DFT results

When the point defect Pt<sub>Os</sub> in NpOs<sub>2</sub>Si<sub>2</sub> (No. 139) (1 out of 10) is calculated with LDA (remark: doubtful: it includes the strain energy of another functional's geometry), the substitution energy is -0.98 eV.
We ran SG4 on the point defect I<sub>Te</sub> in Sc<sub>7</sub>Te (No. 63) (1 out of 4) (remark: doubtful: it includes the strain energy of another functional's geometry) and found that its substitution energy is 0.89 eV.
When the point defect Mn<sub>Ti</sub> in K<sub>2</sub>TiNbO<sub>6</sub> (No. 99) (1 out of 4) is calculated with vdW-DF-cx (remark: doubtful: it includes the strain energy of another functional's geometry), the substitution energy is 4.80 eV.
When the point defect Zr<sub>Ni</sub> in NiAl<sub>2</sub>O<sub>4</sub> (No. 141) (1 out of 4) is calculated with PBEsol, the substitution energy is -4.81 eV.
When W substituting for Mo (next to 6 Se) in a sheet of NbMo2Se4Te2 (1 in 6) is calculated with AM05 (remark: doubtful: it includes the strain energy of another functional's geometry), the substitution energy is 0.52 eV.
When the point defect Li<sub>Ga</sub> (5-fold site) in Sr<sub>2</sub>MgGa<sub>3</sub>Al<sub>4</sub> (No. 21) (1 out of 9) is calculated with PET-OMAD-S (machine-learned potential), the substitution energy is 0.77 eV.
We ran LDA on the point defect Re<sub>Mg</sub> in MgO (1 out of 27) (remark: doubtful: it includes the strain energy of another functional's geometry) and found that its substitution energy is 7.93 eV.
We ran r2SCAN on the point defect Zr<sub>V</sub> (15-fold site) in V<sub>6</sub>Cr<sub>7</sub> (No. 166) (1 out of 24) and found that its substitution energy is 0.49 eV.
We ran r²SCAN+D3(BJ) on the point defect Al<sub>Si</sub> in InSiS<sub>3</sub> (No. 162) (1 out of 6) and found that its substitution energy is 0.29 eV.
When the point defect F<sub>S</sub> (site 1 of 2) in TaS<sub>2</sub> (No. 166) (1 out of 16) is calculated with r2SCAN (remark: doubtful: it includes the strain energy of another functional's geometry), the substitution energy is -1.99 eV.
We ran r2SCAN on the point defect Zn<sub>In</sub> in Pd<sub>8</sub>In<sub>2</sub>Bi (No. 65) (1 out of 6) and found that its substitution energy is 0.77 eV.
We ran PBEsol on the point defect Sc<sub>Ta</sub> in Ta<sub>3</sub>W<sub>2</sub>Mo<sub>3</sub> (No. 166) (1 out of 12) and found that its substitution energy is 1.18 eV.
We ran HSE06 on a Mn atom occupying a Cu lattice site (site 1 of 2) in kesterite copper zinc germanium sulfide (I-4, tetragonal) (site fraction 1/8) (remark: doubtful: it includes the strain energy of another functional's geometry) and found that its substitution energy is 0.36 eV.
When vanadium incorporated on the Zr sublattice (site 3 of 3) in Zr<sub>3</sub>TaWC<sub>5</sub> (No. 160) (1 out of 12) is calculated with PBEsol (remark: doubtful: the result may have an error that comes from the set-up or the analysis), the substitution energy is 1.35 eV.
When the point defect Au<sub>Pd</sub> (site 3 of 4) in CaMg<sub>2</sub>Pd<sub>9</sub> (No. 123) (1 out of 18) is calculated with mBEEF (remark: doubtful: it includes the strain energy of another functional's geometry), the substitution energy is -0.28 eV.
When Pb substituting for In (site 2 of 2) in KScIn2Br6 (R3) (1 in 6) is calculated with PBEsol, the substitution energy is 1.13 eV.
When the point defect Ag<sub>Sn</sub> in CdSnP<sub>2</sub> chalcopyrite (1 out of 8) is calculated with MACE-MPA-0 (machine-learned potential), the substitution energy is 1.41 eV.
When Au(Hg) in tetragonal Cs2 Hg1 Sn1 Te4 (I-42m) (1 out of 4) is calculated with r²SCAN+D3(BJ), the substitution energy is 1.18 eV.
When Pb substituting for As in a sheet of AsP3 (1 in 12) is calculated with r2SCAN (remark: doubtful), the substitution energy is 1.12 eV.
When the point defect Mg<sub>Pd</sub> (next to 5 Pd and 5 Ti) in Ti<sub>3</sub>Pd<sub>5</sub> (No. 123) (1 out of 20) is calculated with r²SCAN+D3(BJ), the substitution energy is 0.59 eV.
When Cu substituting for Sn in Ti2Sn (P63/mmc) (1 in 12) is calculated with PBEsol (remark: doubtful), the substitution energy is 1.28 eV.
When Ba substituting for Sr in LiSrBi (Pnma) (1 in 8) is calculated with r²SCAN+D3(BJ), the substitution energy is 0.05 eV.
We ran PBEsol on the point defect Fe<sub>Ru</sub> in Ca<sub>2</sub>RuNiGe<sub>2</sub> (No. 115) (1 out of 4) and found that its substitution energy is 0.44 eV.
When the point defect P<sub>Se</sub> (site 2 of 5) in Sn<sub>4</sub>S<sub>3</sub>Se<sub>5</sub> (No. 156) (1 out of 15) is calculated with r²SCAN+D3(BJ) (remark: doubtful), the substitution energy is 2.08 eV.